| Formula | Space group | System | Method | Result |
|---|---|---|---|---|
| zirconium(IV) oxide | - | (001) slab, ~8 Å thick | LDA | ionization energy 5.5 eV |
| Ga4In2AsSb5 | Pm, monoclinic | neutral vacancy on the Ga sublattice (VGa) (site 3 of 4), 24-atom supercell | r2SCAN | density of states N(E) averaged over approximately EF ± 0.4 eV 0.148 states/eV per atom |
| MoTi | Cmmm, orthorhombic | (010) face, film thickness 18.4 Å | LDA | density of states N(E) averaged over approximately EF ± 0.2 eV 1.107 states/eV per atom |
| BiNbLi2O6 | R3, rhombohedral | - | GW (G0W0 from PBEsol) | computed band gap Eg 2.6 eV |